compound  space group  case  functional  remark  result
W3NbSe8  No. 25  -  optB88-vdW  -  N(E) within ~0.4 eV of E_F 0.318 states/eV per atom
AgNaClBr  No. 160  -  DFT-PBE  -  C13 22.68 GPa; C33 35.68 GPa; C44 4.80 GPa; polycrystalline Poisson's ratio ν (Hill average) 0.428; v_L (polycrystal) 2.854 km s⁻¹; polycrystalline shear wave velocity 1.012 km s⁻¹
double perovskite Pb2ScSbO6  -  -  AM05  -  lowest zone-center optical phonon frequency (negative if imaginary) -153.0 1/cm
Cu4Pd3Pt2Fe3  No. 10  -  PET-OMat-S (machine-learned potential)  not the ground state  Hill-averaged shear modulus G_H 54.92 GPa; E_VRH 147.3 GPa
Al2TaSc  No. 31  -  DFT-PBE  doubtful: it includes the strain energy of another functional's geometry  E_f -0.18 eV/atom
Al2InN2As  No. 44  -  PET-OMAD-S (machine-learned potential)  -  E_f -0.58 eV/atom
ZnMg3Se4  No. 65  -  DFT-PBEsol  -  CBM effective mass 0.24 m₀
SnK2CSiO7  No. 11  -  DFT-r2SCAN  doubtful  m_h* (harmonic average over directions) 7.720 m₀
NbTaO5  No. 63  -  PET-MAD-S 1.6 (machine-learned potential)  -  mean atomic volume 18.8 Å³/atom
CoFe3  No. 65  -1.5% uniaxial strain along [001]  DFT (LDA)  -  theoretical band gap E_g 0.00 eV
Zr2Hf2C3N  No. 166  -  optB88-vdW  -  E_f -1.39 eV/atom
WMoReSe9  No. 156  -  DFT-r2SCAN  -  density ρ 5.259 g/cm³; mean distance to the closest neighbouring atom 2.291 Å; lattice parameter a 6.894 Å; c-axis lattice parameter 9.027 Å; average distance from the Se site to its 2 nearest neighbors 2.578 Å
Fe2CoPd  P4/mmm  -  DFT (LDA)  -  magnetization M 1.87 μB/atom
CrLaGe2  No. 63  +2.25% shear strain between [100] and [001]  DFT-PBEsol  -  magnetization M 0.83 μB/atom
Bi2Pb3  No. 164  -  DFT-PBEsol  doubtful  N(E) within ~0.2 eV of E_F 0.378 states/eV per atom
hexagonal lithium zinc antimonide  No. 186  -  SCAN  doubtful: it includes the strain energy of another functional's geometry  E_f -0.41 eV/atom